Calculated properties

metathesis reaction Si(OCH$_3$)$_4$ + Al(CH$_3$)$_3$ → Si(CH$_3$)(OCH$_3$)$_3$ + Al(CH$_3$O)(CH$_3$)$_2$ in the gas phase | PW6B95-D3(BJ)//ωB97X-D3(BJ) (remark: not checked against measurements) | reaction enthalpy ΔH$_r$ (298 K): -30.1 kJ mol⁻¹
Li$_4$RhH$_4$ (I4/m) | r2SCAN | unit-cell edge length a: 6.249 angstrom | cell length c: 4.076 angstrom; vs observed: a = 6.338, c = 4.113 Å (tetragonal, single crystal, single-crystal X-ray diffraction)
a free-standing (101) film of 8 cation layers cut from polar orthorhombic (Pca21) HfO2, polar axis c, with 2 × (OH⁻ added on the positive face and H⁺ added on the negative face) per 36 Å² cell | r2SCAN+rVV10 (remark: not checked against measurements) | interlayer separation Δz between cation planes 7 and 8 (plane 1 at the positive polar surface): 1.689 angstrom
gas-phase ion-pair dissociation e⁻ + MoCl$_4$I → MoCl$_4$⁺ + I⁻ + e⁻ | CCSD(T)//ωB97X-D3(BJ) (remark: not checked against measurements; some of this molecule's thresholds have a large triples correction) | minimum energy thermochemically required for the reaction at 0 K: 6.50 eV
gaseous InMe3(py), name: trimethyl(pyridine)indium | binary-encounter-Bethe (BEB) theory on Hartree-Fock orbitals with an ωB97M-V threshold (remark: not checked against measurements) | total EI cross section (70 eV): 25.2 Å² | total EI cross section (100 eV): 24.6 Å² | total EI cross section (200 eV): 19.7 Å² | total EI cross section (500 eV): 11.7 Å² | total EI cross section (1000 eV): 7.16 Å²
amorphous ternary oxide containing indium and zinc in a mole ratio of 1 to 3, O atom (bonded to 4 Zn; 2.62 Å from the defect) at interstitial H (charge -1; as H on metal; nearest metals Zn at 1.8 Å, Zn at 1.9 Å, In at 2.1 Å, Zn at 2.9 Å and Zn at 3.0 Å) | r2SCAN (remark: such values missed their lab check; a learned potential made the glass; usually not the lowest form at this charge) | ¹⁷O C_Q: 4.45 MHz | EFG tensor asymmetry: 0.33
polar Pca2₁ phase of Hf$_{0.5}$Zr$_{0.5}$O$_2$ with 6.25 cat.% Ca and compensating vacancies on 3.12% of O sites, coherently strained (001) film, 0% biaxial, disorder represented by one Hf$_{15}$Zr$_{15}$Ca$_2$O$_{62}$ quasirandom cell, single ferroelectric domain, 1-axis long, 3-axis parallel to the fluorite-referenced polarization | LDA (remark: not checked against measurements) | elastic modulus C11: 373 GPa | elastic modulus C22: 376 GPa | elastic modulus C33: 378 GPa | elastic modulus C23: 134 GPa | elastic modulus C13: 134 GPa | elastic modulus C12: 162 GPa
w-aluminum nitride, $\mathrm{Al_{N}}$ center, charge -1, spin 1/2, about Cs symmetry, nucleus: Al with 4 Al at 2.25 to 2.27 Å, part of the defect and with the most spin | PBEsol on HSE06 geometries | ²⁷Al nuclear quadrupole coupling constant (NQCC): 22.6 MHz | N↑ − N↓ in the atom's Voronoi cell: 0.361 electrons
α-Al2O3 (R-3c), Nb on Al's site, in its lowest form at each charge | DD-r2SCAN (remark: the supercell may bias an open shell's anisotropy; not checked against measurements) | slope of defect formation energy vs. (001) biaxial tensile strain, charge state +1, Fermi level at VBM: -185 meV/% | rate of change of the formation energy with uniaxial-stress tensile strain along [100], q = +1, Fermi energy at the valence band edge, lowest value over orientations: -81 meV/% | strain coefficient of the formation energy (tension positive) for uniaxial loading along [100] with free lateral relaxation, most positive over orientations, charge +1, Fermi level at E$_V$: -48 meV/%
ruthenium aluminide (Pm-3m), stretched equally in all directions within (111), thickness unconstrained | r2SCAN (remark: run without spin, though a magnetic state lies lower at the highest stress) | mean in-plane true stress σ$_∥$ (biaxial ε = 0.8%): 3.49 GPa | mean in-plane true stress σ$_∥$ (biaxial ε = 2%): 8.39 GPa | mean in-plane true stress σ$_∥$ (biaxial ε = 4%): 15.6 GPa | mean in-plane true stress σ$_∥$ (biaxial ε = 6%): 21.7 GPa | mean in-plane true stress σ$_∥$ (biaxial ε = 8%): 26.6 GPa
free-standing (101) slab of polar orthorhombic (Pca21) ZrO$_2$ with 8 cation layers, bulk polarization along c, 1×2 supercell, OH⁻ on the positive termination and H⁺ on the negative one, each at a coverage of 3 per 74 Å² cell | r2SCAN+rVV10 (remark: not checked against measurements) | cation interlayer relaxation Δd_1,2 vs. bulk (counted from the P+ surface): -4.7 % | cation interlayer relaxation Δd_2,3 vs. bulk (counted from the P+ surface): -2.9 % | cation interlayer relaxation Δd_3,4 vs. bulk (counted from the P+ surface): -1.3 % | cation interlayer relaxation Δd_4,5 vs. bulk (counted from the P+ surface): 0.5 % | cation interlayer relaxation Δd_5,6 vs. bulk (counted from the P+ surface): -2.3 % | cation interlayer relaxation Δd_6,7 vs. bulk (counted from the P+ surface): 3.5 %
scission of CH$_3$Br* into CH$_3$* and Br* on γ-TiAl(110) terminated by Al | r2SCAN+rVV10//rev-vdW-DF2 (remark: the same calculation in rev-vdW-DF2 missed its lab check; the slab's lower magnetic state isn't used) | activation energy (E$_a$) relative to the adsorbed reactant state: 0.80 eV | TS energy vs. gas-phase reactant: 0.40 eV